polar orthorhombic Hf0.5Zr0.5O2 (space group 29) with cation-site Ba at 3.12% and compensating O vacancies on 1.56% of the O sublattice, (111) film at +1% biaxial strain, one quasi-random Zr16Hf15BaO63 cell | r2SCAN+rVV10 (remark: not checked against measurements) | a: 5.294 Å | lattice constant b: 5.065 Å | lattice constant c: 5.104 Å
SiMe3(NMe2) adsorbed on bare Ge(100), with buckled dimers (p(2×2)), coverage 0.78 per nm², intact | r2SCAN+rVV10 (remark: this method missed its lab check) | E_ad (negative values indicate attraction to the surface): -1.45 eV
β-Si3N4(0001) surface with OH and NH densities of 6.0 and 6.0 nm⁻², respectively, reaction N-H* + HfI4 → N-HfI3* + HI, 1.50 nm² cell, gas at 10 Pa | transition-state theory on optB88-vdW//r2SCAN+rVV10 (remark: r2SCAN+rVV10 missed its lab check on sticking probabilities; includes a surface proton's move; other bonds change too; the saddle may be that of another motion; the slab has a lower form; with estimated vibrations) | log k (base 10, k in s⁻¹) for the surface reaction from the adsorbed state at 250 °C: -6.9
clean TiN(100) surface, reaction Hf(MeCp)2Me(OMe) → Hf(MeCp)2(OMe)* + Me* (Hf(MeCp)2Me(OMe) = methoxo(methyl)bis(methylcyclopentadienyl)hafnium), 1.16 nm² cell, gas at 10 Pa | transition-state theory on r2SCAN+rVV10 (remark: this method missed its lab check on sticking probabilities; a higher saddle may lie on the way; crowded by its periodic images; the product can fall back, so it assumes a further step that takes 1 s) | log10(net TOF / s⁻¹) at 150 °C, without competing reactions: 2.2 | log10(net TOF / s⁻¹) at 250 °C, without competing reactions: -1.4 | log10(net TOF / s⁻¹) at 350 °C, without competing reactions: -3.9 | log10(net TOF / s⁻¹) at 450 °C, without competing reactions: -5.7
Cl-transfer step from adsorbed RhCl3 to the Rh(211) surface, RhCl3* → RhCl2* + Cl* | harmonic transition-state theory on rev-vdW-DF2 (remark: this method missed its lab check on barriers; it probably has a faster way to split) | log₁₀ of the forward rate constant k_f (s⁻¹) at 200 °C: 12.0 | log₁₀ of the forward rate constant k_f (s⁻¹) at 300 °C: 12.1 | log₁₀ of the forward rate constant k_f (s⁻¹) at 400 °C: 12.1 | lg(k_rev/s⁻¹) at 300 °C, site-normalised, unit coverages: 8.1 | log10 of the probability of reaction per surface impingement from the gas at 300 °C: 0.0
the aqueous equilibrium [Ni(H2O)6]²⁺ + CHO2⁻ ⇌ [Ni(CHO2)(H2O)5]⁺ + H2O, ligand, in any protonation state: formate | PBE0-D3(BJ)/SMD//B3LYP-D4 with no outer waters (remark: the same calculation in ωB97M-V/SMD missed its lab check; the method's mean absolute error on like measurements is 8.8 log units) | decadic logarithm of the complexation constant at 25 °C: 7.4
zinc-blende GaAs, B at the As position, charge -2 | r2SCAN | B off-site displacement Δr: 0.01 Å
gas-phase dissociative electron attachment e⁻ + AlMe2(nPr) → AlMe(nPr) + CH3⁻ | ωB97M-V//ωB97X-D3(BJ) (remark: not checked against measurements) | 0 K thermochemical limit for the reaction: 3.60 eV
amorphous Al2SiO5, reaction Al-O + H2O → Al-OH + H-O of one molecule with one Al-O bond, at one 1.81 Å bond picked as typical, with the attacked Al bonded to 4 O, and the leaving O to 3 Al at angles of 110° and 115° to the bond, at the transition state | r2SCAN+rVV10 (remark: a learned potential made the glass; other bonds change too; the attacked bond doesn't fully break) | QTAIM charge of the attacked Al center: 2.50 e | leaving O Bader charge: -1.56 e | Bader charge on the O atom of the molecule: -1.45 e | q_Bader(transferred H): 0.63 e
monoclinic HfO2 (space group P21/c), interstitial C, charge +1, spin 1/2, about C1 symmetry, nucleus: O with 4 Hf at 2.08 to 2.24 Å, 2.54 Å from the atom with the most spin | PBEsol on HSE06 geometries | ¹⁷O isotropic hyperfine coupling constant: -16.1 MHz | axial component of the ¹⁷O hyperfine tensor, (A∥ − A_iso)/2: -3.21 MHz | ¹⁷O quadrupole coupling constant: -0.98 MHz | N↑ − N↓ in the atom's Voronoi cell: 0.023 electrons
amorphous InGaZnO4 (a-InGaZnO4), O atom (bonded to 1 In, 2 Ga and 1 Zn; 2.61 Å from the defect) at an O vacancy holding two H (charge 0; as two H on metals; the missing O was bonded to 3 In and 1 Zn; nearest metals Zn at 1.9 Å, In at 2.2 Å, In at 2.2 Å, In at 2.3 Å and Zn at 3.0 Å) | r2SCAN (remark: not checked against measurements; a learned potential made the glass; with the core hole its sign may differ) | O 1s BE shift (initial state only) vs. mean O BE of the defect-free film: 0.74 eV | initial-state oxygen 1s core-electron binding energy minus that of the same atom without the defect: 0.29 eV
the reaction cyclo[CH(Si)CHCHCHCH]* → (Cp)* + Si* on Sc/Si-terminated ScSi(010) (axes c < a < b) | harmonic transition-state theory on optB88-vdW//rev-vdW-DF2 (remark: the same calculation in rev-vdW-DF2 missed its lab check on barriers; the saddle has no imaginary mode on a rigid slab) | log₁₀ of the forward rate constant k_f (s⁻¹) at 200 °C: 10.2 | log₁₀ of the forward rate constant k_f (s⁻¹) at 300 °C: 10.6 | log₁₀ of the forward rate constant k_f (s⁻¹) at 400 °C: 10.8
tetragonal (P42/nmc) Hf0.5Zr0.5O2 with La on 6.25% of the cation sites and P on 6.25% of the cation sites, stress-free, one quasi-random Hf14Zr14La2P2O64 cell | PBEsol (remark: the same calculation in r2SCAN+rVV10 missed its lab check; the tetragonal cell is distorted, and is tetragonal only on average; the cell is held, and may deform if free) | orientationally averaged static dielectric constant, clamped cell: 47.9 | smallest eigenvalue of the static ε_r tensor at zero strain change: 27.0 | intermediate principal static dielectric constant at constant strain: 49.8 | largest principal static dielectric constant at fixed strain: 67.0
the reaction Mo(NH)Cl2* → Mo(HCl)NCl* on Mo/N-terminated β-Mo2N(001) | harmonic transition-state theory on r2SCAN+rVV10//rev-vdW-DF2 (remark: the same calculation in rev-vdW-DF2 missed its lab check on barriers; only an estimate, as no saddle converged) | log₁₀ of the forward rate constant k_f (s⁻¹) at 200 °C: -8.7 | log₁₀ of the forward rate constant k_f (s⁻¹) at 300 °C: -4.8 | log₁₀ of the forward rate constant k_f (s⁻¹) at 400 °C: -2.1 | log10(k_−1/s⁻¹), reverse step, T = 300 °C: 10.7
regular O atom near the interface of amorphous Al2O3 on ZnO(11-20), 0.8 Å into the amorphous Al2O3 from interface 2, total charge +1, reaction: O-H → H on another O, sought towards the channel's middle | HISS (remark: one path at one site in one model; the products have a lower arrangement; not checked against measurements) | barrier height for the reverse reaction: 1.07 eV | reaction energy (negative = exothermic): 0.29 eV
gaseous WCl⁺, cation of: tungsten monochloride | ωB97M-V//ωB97X-D3(BJ) | lowest-energy spin multiplicity: 5
Al at the Σ3 (112)[1-10] symmetric tilt grain boundary in bcc Mo, substituting on the most open Mo site, one solute atom per 0.73 nm² | r2SCAN (remark: this method missed its lab check) | E_seg vs. substitutional solute in bulk Mo (E_seg < 0: segregation favored): 0.03 eV
product complex for the gas-phase ligand-exchange reaction WOF4 + SiH2Cl2 → WOClF3 + SiH2ClF, singlet | PW6B95-D3(BJ)//ωB97X-D3(BJ) (remark: not checked against measurements) | ΔH_298 with respect to the isolated reactants: -55.3 kJ mol⁻¹
bare (0001)-oriented ruthenium surface, surface Ru atom (bonded to 9 Ru, and to S of the adsorbate; 0.1 Å above the adsorbate-free surface's top heavy atom; one of 2 alike) beside intact adsorbed H2S, coverage 0.99 per nm² | PBEsol ΔSCF on r2SCAN+rVV10 geometries (remark: at best metastable, as a reacted form is lower) | E_B(Ru 3d5/2) (E_F = 0, calibrated to one experimental line): 279.76 eV | Ru 3d5/2 chemical shift referenced to the substrate's own Ru 3d5/2 line: -0.24 eV
the gas-phase ligand exchange Ti(CH3)Cl3 + SiH2Cl2 → TiCl4 + SiH2ClCH3 | CCSD(T)//ωB97X-D3(BJ) (remark: not checked against measurements) | ΔH of reaction at 298 K: -69.6 kJ mol⁻¹
atomic F adsorbed on Ir(111), with a quarter layer of O in fcc hollows (2×2), coverage 0.98 per nm² | r2SCAN+rVV10 (remark: not checked against measurements) | E_ad (negative values indicate attraction to the surface): -3.64 eV | adsorption energy relative to ½ F2: -2.78 eV
SiOCH model surface of methylated a-SiO2 (2.8 Si-CH3/nm², 1.4 OH/nm²), TiBr4 adsorbed, 1.45 nm² cell | r2SCAN+rVV10 (remark: one patch of a glass that a learned potential made; the slab may have a lower form) | shortest adsorbate–surface Ti–O distance (Ti of the adsorbate, O of the surface): 2.30 Å | largest relative Ti–Br bond length change (elongation) in the adsorbed molecule: 4 % | sum of the Bader net atomic charges over the adsorbed molecule: 0.01 e
zinc-blende GeSi, Nb at the Si position, ordered model, charge -1, 2 unpaired electrons, no free-carrier scattering, 1e20 defects/cm³ | HSE06 (partly with r2SCAN force constants) + T-matrix and Boltzmann transport (remark: the same calculation in r2SCAN missed its lab check on dopants that give free carriers; leaves out scattering by the defect's spin or reorientation; from a small supercell, whose images affect the defect strongly; the real, disordered material conducts heat much less well) | mean inverse phonon lifetime at 0.5 THz from the defect mass difference alone: 0.0077 ns⁻¹ | mean inverse phonon lifetime at 1 THz from the defect mass difference alone: 0.14 ns⁻¹ | mean inverse phonon lifetime at 1.5 THz from the defect mass difference alone: 1.0 ns⁻¹ | mean inverse phonon lifetime at 2 THz from the defect mass difference alone: 6.2 ns⁻¹ | mean inverse phonon lifetime at 3 THz from the defect mass difference alone: 39 ns⁻¹ | mean inverse phonon lifetime at 4 THz from the defect mass difference alone: 18 ns⁻¹
gas-phase dissociative electron attachment e⁻ + c-C4F8O → C4F7O (SMILES F[C]1OC(F)(F)C(F)(F)C1(F)F) + F⁻, parent molecule: octafluorotetrahydrofuran | B2GP-PLYP-D3(BJ)//ωB97X-D3(BJ) (remark: not checked against measurements) | 0 K thermochemical limit for the reaction: 1.72 eV
[VOCl2(H2O)3]⁺/⁰ couple in water | PBE0-D3(BJ)/SMD//B3LYP-D4 with 12 explicit outer waters (remark: the method's mean absolute error on like measurements is 0.19 V) | standard reduction potential vs. SHE: 1.68 V
reaction RhI(CO)3⁺(g) → Rh(CO)3⁺(g) + I(g) | ωB97M-V//ωB97X-D3(BJ) (remark: not checked against measurements) | E_diss at 0 K: 1.36 eV
Ta/1T-PtSe2 monolayer (single adatom), including any reaction with the surface | PBEsol (remark: the same calculation in r2SCAN+rVV10 missed its lab check; an atom lies within the surface; it reacts with the surface, and a lower structure may well be missing) | adatom adsorption energy vs. free atom, sign chosen so that positive means bound: 7.88 eV
amorphous In-Zn-O with In:Zn = 1:1, Zn atom (bonded to 4 O at 1.91 to 2.01 Å), defect-free, quenched sample 1 | r2SCAN with semicore states (remark: such values missed their lab check; a learned potential made the glass) | ⁶⁷Zn quadrupolar coupling constant C_Q: 9.9 MHz
CO on an otherwise clean Pd(111) surface, coverage 0.95 per nm², intact | r2SCAN+rVV10 | E_def,surf: 0.05 eV | deformation energy of the adsorbate: 0.14 eV | interaction energy (E_int) of the distorted fragments, adsorbate and surface: -2.54 eV | nonlocal vdW term of the adsorption energy: -0.17 eV | ΔE_ZPE on adsorption: 0.06 eV | top harmonic vibrational wavenumber of the adsorbate: 1816 cm⁻¹
the reaction SiClI* → SiCl* + I* on Si-terminated MnP-type RhSi(011) (axes b < a < c) | harmonic transition-state theory on RPBE//rev-vdW-DF2 | log₁₀ of the forward rate constant k_f (s⁻¹) at 200 °C: 9.8 | log₁₀ of the forward rate constant k_f (s⁻¹) at 300 °C: 10.3 | log₁₀ of the forward rate constant k_f (s⁻¹) at 400 °C: 10.7 | lg(k_rev/s⁻¹) at 300 °C, site-normalised, unit coverages: 10.0
bare (110)-oriented surface of rutile-structured TiO2, Si atom (in C3H9Si; bonded to 3 C, and to O of the surface) of the adsorbed product of the step SiMe3(NMe2) → SiMe3* + NMe2*, coverage 0.87 per nm² | PBEsol ΔSCF on r2SCAN+rVV10 geometries (remark: not checked against measurements; the product may have lower forms) | Si 2p3/2 CLS (reference: Si bonded to N and 3 C in SiMe3(NMe2) vapor): 0.42 eV
a-SiCN:H (39 at.% H, Si36N22C28H54), reaction Si-N + HBr → Si-Br + H-N of one molecule with one Si-N bond, at one 1.79 Å bond picked for a low product, with the attacked Si bonded to 4 N, and the leaving N to 3 Si at angles of 112° and 127° to the bond, with the molecule beside it, before it reacts | r2SCAN+rVV10 (remark: the glass is a bond-switching model) | QTAIM charge of the attacked Si center: 3.09 e | leaving N Bader charge: -2.32 e | Bader charge on the Br atom of the molecule: -0.13 e | q_Bader(transferred H): 0.14 e